Within r²SCAN, Ga2CuIr4Sc (space group #123) is found to have a quadrupole coupling size (Ir) of 88.3 MHz and a highest NQR line (Ir) of 46.3 MHz.
BaAu3Si (space group R3m) was studied in r²SCAN, where its quadrupole coupling size (Au) equals 471 MHz and its highest NQR line (Au) equals 240 MHz.
AuZnF5 (space group #2) was studied in r²SCAN, where its quadrupole coupling size (Au) equals 289 MHz and its highest NQR line (Au) equals 145 MHz.
Within r²SCAN, In3Au2PtY3 (space group #189) is found to have a quadrupole coupling size (Au) of 346 MHz and a highest NQR line (Au) of 173 MHz.
Within r²SCAN, Os2BaP2 (space group #139) is found to have a quadrupole coupling size (Os) of 517 MHz and a highest NQR line (Os) of 258 MHz.
IrRhNiNb (space group #47) was studied in r²SCAN, where its quadrupole coupling size (Ir) equals 227 MHz and its highest NQR line (Ir) equals 119 MHz.
Au2MgSb (space group #123) was studied in r²SCAN, where its quadrupole coupling size (Au) equals 288 MHz and its highest NQR line (Au) equals 144 MHz.
MoHg2F5 (space group #12) was studied in r2SCAN+U, where its quadrupole coupling size (Mo) equals 1.42 MHz and its highest NQR line (Mo) equals 0.398 MHz.
AuSc3N (space group #167) was studied in r²SCAN, where its quadrupole coupling size (Au) equals 176 MHz and its highest NQR line (Au) equals 88.1 MHz.
C10H10AuCl5N2 (space group #72) was studied in r2SCAN+rVV10, where its quadrupole coupling size (Au) equals 24.0 MHz and its highest NQR line (Au) equals 12.4 MHz.
GaAu2Sc (space group #194) was studied in r²SCAN, where its quadrupole coupling size (Au) equals 72.6 MHz and its highest NQR line (Au) equals 36.3 MHz.
Within r2SCAN+rVV10, IrSr3Ba (space group #63) is found to have a quadrupole coupling size (Ir) of 205 MHz and a highest NQR line (Ir) of 117 MHz.
GaAuNb (space group #11) was studied in r²SCAN, where its quadrupole coupling size (Au) equals 44.0 MHz and its highest NQR line (Au) equals 22.0 MHz.
Within r2SCAN+U, AuCu2F6 (space group #15) is found to have a quadrupole coupling size (Au) of 31.4 MHz and a highest NQR line (Au) of 17.4 MHz.
Cs3SrHg2F9 (space group P-3m1) was studied in r²SCAN, where its quadrupole coupling size (Hg) equals 4.06 MHz and its highest NQR line (Hg) equals 2.03 MHz.
OsTa2B2 (space group #128) was studied in r²SCAN, where its quadrupole coupling size (Os) equals 144 MHz, its highest NQR line (Os) equals 71.9 MHz and its field gradient's asymmetry (B) equals 0.25.
InHgRbCl4 (space group #11) was studied in r2SCAN+rVV10, where its quadrupole coupling size (Hg) equals 45.5 MHz and its highest NQR line (Hg) equals 23.3 MHz.
Within r²SCAN, Ir2CrTi3 (space group #65) is found to have a quadrupole coupling size (Ir) of 280 MHz and a highest NQR line (Ir) of 140 MHz.
Within r²SCAN, Ga5Au2Ba (space group #12) is found to have a quadrupole coupling size (Au) of 107 MHz and a highest NQR line (Au) of 53.4 MHz.
NiHg2CuF8 (space group #2) was studied in r2SCAN+U, where its quadrupole coupling size (Hg) equals 62.2 MHz and its highest NQR line (Hg) equals 31.7 MHz.
Within r²SCAN, Al3Zn4AuBa2 (space group #115) is found to have a quadrupole coupling size (Au) of 386 MHz and a highest NQR line (Au) of 193 MHz.
La3Ir2In3 (space group P-62m) was studied in r²SCAN, where its quadrupole coupling size (Ir) equals 556 MHz and its highest NQR line (Ir) equals 278 MHz.
Within r²SCAN, AuSrGe (space group #187) is found to have a quadrupole coupling size (Au) of 496 MHz and a highest NQR line (Au) of 248 MHz.
Al3IrMg3Si2 (space group #189) was studied in r²SCAN, where its quadrupole coupling size (Ir) equals 153 MHz and its highest NQR line (Ir) equals 76.6 MHz.
IrCaAs (space group #63) was studied in r²SCAN, where its quadrupole coupling size (Ir) equals 234 MHz and its highest NQR line (Ir) equals 125 MHz.
ScIrAl2 (space group Cmcm) was studied in r²SCAN, where its quadrupole coupling size (Ir) equals 153 MHz and its highest NQR line (Ir) equals 76.4 MHz.
Within r2SCAN+rVV10, SrAuSb (space group P-6m2) is found to have a quadrupole coupling size (Au) of 511 MHz and a highest NQR line (Au) of 255 MHz.
Zn2HgCs2Cl6 (space group #2) was studied in r2SCAN+rVV10, where its quadrupole coupling size (Hg) equals 49.2 MHz and its highest NQR line (Hg) equals 24.6 MHz.
Zn4AuZr (space group #191) was studied in r²SCAN, where its quadrupole coupling size (Au) equals 280 MHz and its highest NQR line (Au) equals 140 MHz.
Within r2SCAN+rVV10, NaAuThSe3 (space group Cmcm) is found to have a quadrupole coupling size (Au) of 123 MHz and a highest NQR line (Au) of 65.5 MHz.
Within r2SCAN+rVV10, CsOsCl6 (space group R-3m) is found to have a quadrupole coupling size (Os) of 24.1 MHz and a highest NQR line (Os) of 12.1 MHz.
Within r2SCAN+rVV10, Hg3B2O6 (space group #167) is found to have a quadrupole coupling size (B) of 2.51 MHz and a highest NQR line (B) of 1.25 MHz.